Computed values

r2SCAN run on palladium in Fm-3m, (111) intrinsic stacking fault, ε_∥ = +2% (biaxial, in-plane, tension positive) (remark: rough) finished: expansion normal to the fault = 0.04 Å
PBEsol (partly with r2SCAN force constants) + T-matrix and Boltzmann transport run on diamond-cubic Ge in Fd-3m, P on Ge's site, charge +1, no free-carrier scattering, 1e20 defects/cm³ (remark: the same calculation in r2SCAN missed its lab check on dopants that give free carriers; the host's gap nearly or wholly closes in this functional) finished: lattice thermal conductivity at 300 K (free paths limited by boundaries to 20 nm) = 6.68 W/(m K), lattice thermal conductivity at 300 K (free paths limited by boundaries to 100 nm) = 13.8 W/(m K), lattice thermal conductivity at 300 K (free paths limited by boundaries to 1000 nm) = 25.8 W/(m K)
r2SCAN + harmonic transition-state theory run on ruthenium monoaluminide in Pm-3m, interstitial B (B(i)) diffusion, P_B2H6 = P_H2 = 1 bar, hypothetical dilute solution with compound formation suppressed (remark: not checked against measurements; beyond the dilute limit, so only a formal value) finished: log10 of the permeability in atoms/(m s) (400 °C) = 12.1, log10 of the permeability in atoms/(m s) (800 °C) = 18.3
r2SCAN+rVV10 run on Cu2O(100) with 5.6 bridging OH per nm² (a model of copper's native oxide), MoO2Br2 adsorbed, 1.43 nm² cell (remark: an electron probably moves on adsorption) finished: change in the cell's dipole moment on adsorption (positive if its positive end points outward) = -0.58 e Å, zero-point correction to the adsorption energy = 0.01 eV, harmonic entropy of adsorption (250 °C, 1 bar) = -187 J/(mol K)
PBE0-D3(BJ) on r2SCAN+rVV10 geometries run on amorphous-phase Al2O3, reaction Al-O + HF → Al-F + H-O of one molecule with one Al-O bond, mean from a sample of 3 typical bonds (remark: the same calculation in r2SCAN+rVV10 missed its lab check on reaction energies; a learned potential made the glass; the search is unsure in glasses with a metal; many such bonds gave no path; at some sites the attacked bond doesn't fully break) finished: reaction energy (from the free gas and the empty glass, negative if favourable) = -0.02 eV
PBE0-D3(BJ)//ωB97X-D3(BJ) run on the gas-phase ion-pair formation e⁻ + Co(CO)2(NO) → Co(CO)2⁺ + NO⁻ + e⁻ (remark: not checked against measurements) finished: thermochemical threshold energy at 0 K = 8.45 eV
r2SCAN run on amorphous InGaZnO4, Ga atom (bonded to 4 O; 3.75 Å from the defect) at an O vacancy (charge +2; the missing O was bonded to 3 In and 1 Ga; nearest metals In at 2.2 Å, Ga at 2.2 Å, In at 2.4 Å, In at 2.9 Å and Zn at 3.5 Å) (remark: not checked against measurements; a learned potential made the glass; without the cell's charged background, about 0.2 eV higher per unit of positive charge; with the core hole its sign may differ) finished: initial-state Ga 1s binding-energy shift (relative to its element's mean in the defect-free film) = 0.10 eV, initial-state Ga 1s binding-energy shift (relative to the same atom without the defect) = 0.02 eV
r2SCAN+rVV10//rev-vdW-DF2 run on SiH3SiHSiH3* → SiH3SiH* + SiH3* on Si-terminated tetragonal WSi2(112) (remark: not checked against measurements) finished: reaction energy (each species adsorbed separately) = -0.66 eV
r2SCAN run on Ta at the Σ5 (310)[001] symmetric tilt grain boundary in fcc Cu, most stable site, one solute atom per 0.81 nm² finished: shortest Ta-Cu distance from the solute = 2.66 Å, Bader charge of the Ta solute = 1.29 e, Hirshfeld magnetic moment of the Ta solute = 0.00 μB, Voronoi volume of the Ta solute = 14.7 Å³
rev-vdW-DF2 run on BH3 adsorbed on bare Ru(0001), coverage 0.99 per nm², intact (remark: the same calculation in r2SCAN+rVV10 missed its lab check) finished: adsorption energy (against half a free B2H6 molecule) = -1.98 eV
r2SCAN+rVV10 run on Si(001)-2x1:Cl containing one Ge atom in the subsurface position right below the reaction site, reaction H2(g) + Cl* → H* + HCl(g) (exchange with a surface group; the two bonds swap partners) at a surface Si atom, 2.36 nm² surface cell finished: zero-point correction to the activation barrier (from the adsorbed state) = 0.04 eV, zero-point correction to the transition-state energy (relative to the separated reactants) = 0.08 eV, zero-point correction to the adsorption energy before reaction = 0.04 eV, zero-point correction to the reaction energy (from the separated reactants to the separated products) = 0.08 eV
transition-state theory on optB88-vdW//r2SCAN+rVV10 run on clean tungsten (110) surface, reaction SiH3(NSi2H6) → SiH3* + NSi2H6*, 1.13 nm² slab cell, gas phase at 10 Pa (remark: r2SCAN+rVV10 missed its lab check on sticking probabilities; other bonds change too; the product can fall back, so it assumes a further step that takes 1 s; with estimated vibrations) finished: log10 of the net rate per site in s⁻¹, ignoring competing reactions (150 °C) = -4.7, log10 of the net rate per site in s⁻¹, ignoring competing reactions (250 °C) = -3.9, log10 of the net rate per site in s⁻¹, ignoring competing reactions (350 °C) = -3.3, log10 of the net rate per site in s⁻¹, ignoring competing reactions (450 °C) = -2.9
DD-PBE0 run on F occupying the oxygen site in amorphous 2:3:1 In-Ga-Zn oxide, 3-fold O site, pre-defect distances 1.87/1.93 Å to Ga and 2.18 Å to In (remark: a learned potential made the glass; not checked against measurements; one site in one model) finished: transition level below conduction band (+1/-1) = -0.90 eV
LAK ΔSCF on r2SCAN geometries run on amorphous In-Ga-Zn oxide (In:Ga:Zn = 1:3:6), Zn atom (with a share of the trapped electrons; neighbours O at 1.90, 2.06 and 2.10 Å; nearest metal In at 2.58 Å; 5.87 Å from the defect) at an O vacancy holding one H (charge -1; as H on metal; the missing O was bonded to 1 In, 1 Ga and 1 Zn; nearest metals Ga at 2.1 Å, Zn at 2.3 Å, Zn at 3.1 Å, In at 3.4 Å and Zn at 3.5 Å) (remark: not checked against measurements; a learned potential made the glass; it may ionize in a larger cell; metals trap two of the electrons, and in HSE06 such forms are almost never as stable as charge +1; without the cell's charged background, about 0.2 eV higher per unit of positive charge) finished: core-level Zn 2p binding-energy shift (relative to its element's mean in the defect-free film) = -0.21 eV
PBE0-D3(BJ) run on gas-phase reaction Zr(SiH3)(NMe2)3 → Zr(NMe2)3 + SiH3 finished: Zr-Si distance to the leaving ligand in the reactant = 2.776 Å, total Wiberg-Mayer bond order to the leaving ligand = 0.79, relaxed force constant of the bond that breaks = 95 N/m, Bader charge on the leaving ligand in the reactant = -0.55 e, electronic dissociation energy to unrelaxed fragments = 298 kJ/mol
rev-vdW-DF2 run on (NH)_Te in free-standing monolayer 2H-MoTe2 (remark: not checked against measurements) finished: formation energy when neutral (from N2 gas, H2 gas and solid Te) = -0.34 eV
LDA run on calcium-doped HfO2 in the polar Pca2_1 phase, Ca on 6.25% of cation sites with compensating V_O on 3.12% of O sites, zero stress, single Hf30Ca2O62 SQS, homogeneous polarization switching via Pbcm, O ions crossing the cation planes (remark: not checked against measurements) finished: switching barrier = 153.7 meV per formula unit, energy of the reversed state relative to the start, with the dopants left in place = 0.0 meV per formula unit, spontaneous polarization (half the charge switched along c) = 64.4 μC/cm²
rev-vdW-DF2 run on hydroxylated monoclinic HfO2(-111), with 2.3 terminal OH and 2.3 bridging OH per nm², band of the O-H stretch of OH bonded to two Hf (one mode per cell) at the reacting site after the step O-H* + HfBr4 → O-HfBr3* + HBr, 1.3 nm² cell (remark: such values missed their lab check in r2SCAN+rVV10; the product may have lower forms) finished: harmonic wavenumber = 3650 cm-1
LAK on r2SCAN geometries run on amorphous 5:1:3 indium-gallium-zinc oxide, O atom (neighbours Zn at 2.05 Å (which has 5 O), Zn at 2.21 Å (4 O), In at 2.23 Å (6 O), In at 2.37 Å (6 O); 2.5 Å from the defect) at interstitial H (charge 0; as H on metal; nearest metals Zn at 1.7 Å, In at 2.2 Å, Zn at 2.6 Å, Ga at 3.0 Å and Ga at 3.2 Å) (remark: a learned potential made the glass; the structure isn't a minimum in HSE06; this form is never the stable one in HSE06) finished: net s spin on the atom (in its PAW sphere) = 0.005 electrons, net p spin on the atom (in its PAW sphere) = 0.137 electrons
r2SCAN on HSE06 geometries run on diamond cubic elemental silicon, In at a substitutional site, charge 0, spin 1/2, about Cs symmetry, nucleus: Si with 4 Si at 2.33 to 2.36 Å, 2.33 Å from the atom with the most spin (remark: the cell is far too small for this state; the isotropic part lacks core polarization) finished: isotropic ²⁹Si hyperfine coupling a = 1.06 MHz, axial ²⁹Si hyperfine coupling b (A∥ = a + 2b) = -2.01 MHz
r2SCAN+rVV10 run on Ir(111) with 1.0 O per nm² on its terrace, etch step *IrO2 + *O → IrO3(g) (the Ir is an adatom, and takes O from the terrace), 1.02 nm² cell (remark: not checked against measurements; a higher saddle may lie on the way; the open-shell product is less sure) finished: overall barrier (largest rise from any state to a later one, desorption included) = 4.15 eV
RPBE//r2SCAN+rVV10 run on unpassivated, adsorbate-free Ge(001) surface, 2×1, reaction SiH3CH3(g) → SiH2CH3* + H* (dissociative adsorption; SiH2CH3 goes to the Sn atom and H to the Ge atom) at neighbouring atoms of two dimers in one row (bare Ge and bare Sn), 2.56 nm² surface cell (remark: r2SCAN+rVV10 missed its lab check on barriers) finished: activation barrier (from the adsorbed state) = 0.63 eV, transition-state energy (relative to the separated reactants) = 0.92 eV, reverse barrier = 1.18 eV, overall barrier (largest rise from any state to a later one) = 0.92 eV
transition-state theory on rev-vdW-DF2//r2SCAN+rVV10 run on bare C54 TiSi2(001) surface, reaction C4H7O* → C3H7* + CO* at a full inhibitor layer of butanal (bound by butanal → C4H7O* + H*; 3.8 per nm²), 1.57 nm² supercell (remark: r2SCAN+rVV10 missed its lab check on layers' densities and losses; the slab has a lower form) finished: Arrhenius activation energy of the forward reaction (250 °C) = 1.44 eV, log10 of the rate constant of the forward reaction in s⁻¹ (250 °C) = -0.4, log10 of the forward rate per site in s⁻¹, ignoring the reverse reaction (250 °C) = -0.4
r2SCAN run on HfZrO4 in Pc, F on O's site next to a vacancy of O, an ordered alloy, in its lowest form at each charge (remark: the supercell may bias an open shell's anisotropy; not checked against measurements) finished: slope of the formation energy with tensile biaxial strain in the (001) plane (charge 0) = -7 meV/%, slope of the formation energy with tensile strain under uniaxial stress along [100] (charge 0) = 14 meV/%